{"formula": "Cr2SiBi", "sg": "P-6m2", "xc": "r2SCAN+rVV10", "largest atom-resolved magnetic moment [μ_B]": 2.90, "net magnetization [T]": 0.00, "absolute spin polarisation at the Fermi level [%]": 0.00, "FM stabilisation energy against the most favourable competing order [meV per magnetic atom]": -138}
{"formula": "Sr3RuIO9", "sg": "R-3", "xc": "r2SCAN", "remark": "the magnetic order is undecided", "magnetic moment [μB/atom]": 0.00}
{"formula": "FeCoRhSbAs4", "sg": "P1", "xc": "r2SCAN+rVV10", "formation energy [eV/atom]": -0.28}
{"formula": "Ti4CrGa3", "sg": "I4/mcm", "case": "u: 5.8, double counting: fixed, bands: pbesol, kelvin: 600", "xc": "PBEsol+DMFT at 600 K with U = 5.8 eV and a fixed double counting, paramagnetic", "DMFT spectral gap in the paramagnetic state [eV]": 0.0, "m*/m_DFT from DMFT": 1.63, "Sommerfeld parameter γ per f.u. in dynamical mean-field theory (DMFT) [mJ/(mol K²)]": 38.9, "largest long-lived local moment along one axis in paramagnetic DMFT [μ_B]": 1.35, "highest DMFT-calculated instantaneous local moment along the quantization axis [μ_B]": 2.59}
{"formula": "GeTaWS7", "sg": "P1", "xc": "r2SCAN+rVV10", "average volume per atom [Å³/atom]": 22.4}
{"formula": "CsMn2TeF3", "sg": "I-4m2", "xc": "HSE06", "theoretical E_gap [eV]": 3.78}
{"formula": "NaAlO2", "sg": "I-42d", "case": "(102) surface plane", "xc": "r2SCAN+rVV10", "remark": "perhaps lowered by a distortion", "surface energy [J m⁻²]": 1.75}
{"formula": "CsNdTe4", "sg": "P4/nbm", "case": "(001) surface plane", "xc": "r2SCAN+rVV10", "remark": "4f levels left out", "VBM depth below vacuum [eV]": 1.36}